Simulation summary

With r2SCAN-D4/SMD//B3LYP-D4, we obtain for the aqueous process that converts H2O + Al(OH)2(NHAlCl2(H2O))(H2O) to Al(OH)2(NH2)(H2O) + AlCl2(OH)(H2O) (1 M undissociated species in pure water, implicit solvent only) (remark: checked against only a few measurements) a free-energy change ΔG from reactants to products at 25 °C of -25.6 kJ mol⁻¹. Calculations on the transformation of SiF3(SiH3) plus NH2OH into SiF3(ONH2) plus SiH4 under aqueous conditions (1 M undissociated species in pure water, implicit solvent only) with ωB97M-V/SMD//B3LYP-D4 (remark: checked against only a few measurements) yield a free-energy change ΔG from reactants to products at 25 °C of -101.6 kJ mol⁻¹ and a ΔrE (electronic) of -99.6 kJ mol⁻¹. With r2SCAN-D4/SMD//B3LYP-D4, we obtain for the transformation of Mo(O)2(OH)(NHMo(O)2(OH)) into Mo(O)2(OH)(NH2) and Mo(O)2(OH)(OOH) by reaction with H2O2 under aqueous conditions (1 M undissociated species in pure water, implicit solvent only) (remark: checked against only a few measurements) a free-energy change ΔG from reactants to products at 25 °C of -62.8 kJ mol⁻¹. Calculations on the aqueous reaction H2O + Sn(OH)(OSnOH) → Sn(OH)2 + Sn(OH)2 (undissociated molecules at 1 mol/L in pure water, no explicit solvent) with DLPNO-CCSD(T)/CBS//B3LYP-D4 plus ωB97M-V/SMD solvation (remark: checked against only a few measurements) yield a free-energy change ΔG from reactants to products at 25 °C of -3.7 kJ mol⁻¹. Calculations on the aqueous reaction HF + C6H8O3Si (SMILES O[Si](O)(O)c1ccccc1) → SiF(OH)3 + C6H6 (SMILES c1ccccc1) (1 M undissociated species in pure water, implicit solvent only) with LC-ωPBE-D3(BJ)/SMD//B3LYP-D4 (remark: checked against only a few measurements; the continuum hydrates HF too weakly) yield a free-energy change ΔG from reactants to products at 25 °C of -138.0 kJ mol⁻¹. Calculations on the aqueous reaction H2O + H16GeO2Si9 (SMILES O[Si]1(O)[SiH]2[SiH2][SiH]3[SiH2][SiH]([SiH2]2)[SiH2][GeH]1[SiH2]3) → H18GeO3Si9 (SMILES O[Si](O)(O)[SiH]1[SiH2][SiH]2[SiH2][GeH2][SiH2][SiH]([SiH2]2)[SiH2]1) (1 M undissociated species in pure water, implicit solvent only) with r2SCAN-D4/SMD//B3LYP-D4 (remark: checked against only a few measurements) yield a free-energy change ΔG from reactants to products at 25 °C of -57.5 kJ mol⁻¹. With DLPNO-CCSD(T)/CBS//B3LYP-D4 plus ωB97M-V/SMD solvation, we obtain for the reaction H3PO4 + TiF3(NH2) → NH3 + TiF3(OP(O)(OH)2) in water (1 M undissociated species in pure water, implicit solvent only) (remark: checked against only a few measurements) a free-energy change ΔG from reactants to products at 25 °C of -40.6 kJ mol⁻¹. With LC-ωPBE-D3(BJ)/SMD//B3LYP-D4, we obtain for the aqueous reaction Br2 + Zn(OH)(TeH)(H2O)2 → TeHBr + ZnBr(OH)(H2O)2 (undissociated molecules at 1 mol/L in pure water, no explicit solvent) (remark: checked against only a few measurements) a free-energy change ΔG from reactants to products at 25 °C of -167.8 kJ mol⁻¹.